Computed values

Calculations on the (11-20) surface of Hf2TiSiC4 [P3m1] (5.1 Å film) with r²SCAN yield an ionization potential (IP) of 3.13 eV.
Calculations on Al1 In4 P5(100) [No. 119] (4.1 Å thick film) with LDA yield an ionization potential (IP) of 5.43 eV.
Calculations on a freestanding sheet of Br1 Cl1 Zr1 [No. 160] (thickness of 2 layers) with HSE06+D3(BJ) (remark: doubtful) yield an ionization potential (IP) of 4.36 eV.
Calculations on C1 Ge1 Si6(11-20) [No. 160] (3.7 Å thick film) with r²SCAN yield an ionization potential (IP) of 5.16 eV.
Calculations on Sc2 Te3(010) [No. 71] (8.7 Å thick film) with r²SCAN yield an ionization potential (IP) of 5.28 eV.
With GGA-PBEsol, we obtain for a freestanding sheet of Hf1 S8 Zr3 an ionization potential (IP) of 6.35 eV.
Calculations on As3 Ga2 In3 Sb2(010) [No. 44] (6.5 Å thick film) with HSE06 yield an ionization potential (IP) of 4.68 eV.
With HSE06, we obtain for neutral antisite phosphorus on the sulfur sublattice in a sheet of P1 S1 Y1 Zn1 (32-atom supercell) (remark: doubtful) an ionization potential (IP) of 6.49 eV.